Simulation summary

Task: estimate the DFT-PBEsol result for the titanium chromium nitride Ti₃CrN₄ (Cmmm).
Answer: N(E) within ~0.4 eV of EF 0.491 states/eV per atom, spin polarization P close to the Fermi level -2.23 % and largest on-site spin moment 1.613 Bohr magnetons

Q: What does DFT-PBEsol give for ordered CaMg₅Al₀.₅Ga₁.₅ (C2)?
A: The N(E) within ~0.4 eV of EF is 0.388 states/eV per atom.

Task: estimate the vdW-DF-C09 result for the iron cobalt boride Fe₅Co₃B₈ (Pm).
Answer: N(E) within ~0.4 eV of EF 0.693 states/eV per atom, spin polarization P close to the Fermi level -51.60 % and largest on-site spin moment 1.469 Bohr magnetons

Task: estimate the DFT-r2SCAN result for the point defect Cu_Rh in Ir₃Rh₂ intermetallic (I4/mmm) (1 in every 10 substituted).
Answer: N(E) within ~0.4 eV of EF 1.057 states/eV per atom

Task: estimate the DFT-r2SCAN result for the point defect Mo_Nb in niobium iron palladium antimonide Nb₈Fe₂PdSb₄ (C2) (1 in every 16 substituted).
Answer: N(E) within ~0.4 eV of EF 0.720 states/eV per atom

Q: What does DFT-PBEsol give for Ag substituting for Ir in Ir2Ni8Zn (C2/m) (1 in 6)?
A: The N(E) within ~0.4 eV of EF is 1.559 states/eV per atom, the spin polarization P close to the Fermi level is -4.76 % and the largest on-site spin moment is 0.128 Bohr magnetons.

Task: estimate the r2SCAN+SOC result for a neutral Pd vacancy (site 3 of 5) in ZrTiPd14 (P4/mmm) (32-atom cell).
Answer: N(E) within ~0.4 eV of EF 0.891 states/eV per atom

Q: What does DFT-r2SCAN give for a neutral Mg-on-Y antisite in MgLa2Y (C2/m) (32-atom cell)?
A: The N(E) within ~0.4 eV of EF is 1.184 states/eV per atom.